DFT results

Task: estimate the r²SCAN+rVV10//rev-vdW-DF2 result for Mo(C6H6)2 on tetragonal MoSi2(112) with Si termination (remark: the same calculation in rev-vdW-DF2 missed its lab check on binding energies).
Answer: harmonic-oscillator adsorption free energy at 10 Pa, 200 °C 0.23 eV

Task: estimate the rev-vdW-DF2 result for SiHCl3 adsorbed on the NiSi (010) facet terminated by nickel and silicon (b axis shortest, c axis longest) (remark: this method missed its lab check on binding energies; some starts fell apart, so it may be short-lived).
Answer: harmonic-oscillator adsorption free energy at 10 Pa, 200 °C 0.26 eV, harmonic-oscillator adsorption free energy at 10 Pa, 300 °C 0.52 eV and harmonic-oscillator adsorption free energy at 10 Pa, 400 °C 0.78 eV

Task: estimate the r²SCAN+rVV10//rev-vdW-DF2 result for Hdmap adsorbed on Al/Cu-terminated η2-CuAl(001) (axes b < c < a) (Hdmap: 1-dimethylamino-2-propanol) (remark: the same calculation in rev-vdW-DF2 missed its lab check on binding energies).
Answer: harmonic-oscillator adsorption free energy at 10 Pa, 200 °C -0.23 eV, harmonic-oscillator adsorption free energy at 10 Pa, 300 °C 0.06 eV and harmonic-oscillator adsorption free energy at 10 Pa, 400 °C 0.34 eV

Task: estimate the optB88-vdW//rev-vdW-DF2 result for PtF2/Pt(111) (remark: the same calculation in rev-vdW-DF2 missed its lab check on binding energies).
Answer: harmonic-oscillator adsorption free energy at 10 Pa, 200 °C -1.50 eV, harmonic-oscillator adsorption free energy at 10 Pa, 300 °C -1.25 eV and harmonic-oscillator adsorption free energy at 10 Pa, 400 °C -0.99 eV

Q: What does RPBE//rev-vdW-DF2 give for HF adsorbed on θ-CuAl2(101) (Al/Cu-terminated) (remark: the same calculation in rev-vdW-DF2 missed its lab check on binding energies)?
A: The harmonic-oscillator adsorption free energy at 10 Pa, 200 °C is 0.88 eV, the harmonic-oscillator adsorption free energy at 10 Pa, 300 °C is 1.07 eV and the harmonic-oscillator adsorption free energy at 10 Pa, 400 °C is 1.26 eV.

Q: What does optB88-vdW//rev-vdW-DF2 give for AlH2Cp adsorbed on Al-terminated D023-ZrAl3(110) (remark: the same calculation in rev-vdW-DF2 missed its lab check on binding energies)?
A: The harmonic-oscillator adsorption free energy at 10 Pa, 200 °C is -1.02 eV, the harmonic-oscillator adsorption free energy at 10 Pa, 300 °C is -0.74 eV and the harmonic-oscillator adsorption free energy at 10 Pa, 400 °C is -0.46 eV.

Task: estimate the rev-vdW-DF2 result for N2 adspecies on the Al termination of Ni2Al3(10-11) (remark: this method missed its lab check on binding energies).
Answer: harmonic-oscillator adsorption free energy at 10 Pa, 200 °C -0.03 eV, harmonic-oscillator adsorption free energy at 10 Pa, 300 °C 0.23 eV and harmonic-oscillator adsorption free energy at 10 Pa, 400 °C 0.48 eV

Task: estimate the optB88-vdW//rev-vdW-DF2 result for Sc(MeCp)3 adsorbed on Sc/Si-terminated ScSi(010) (axes c < a < b) (remark: the same calculation in rev-vdW-DF2 missed its lab check on binding energies; an adsorbed state has a lower form, perhaps behind a barrier).
Answer: harmonic-oscillator adsorption free energy at 10 Pa, 200 °C -0.54 eV, harmonic-oscillator adsorption free energy at 10 Pa, 300 °C -0.20 eV and harmonic-oscillator adsorption free energy at 10 Pa, 400 °C 0.12 eV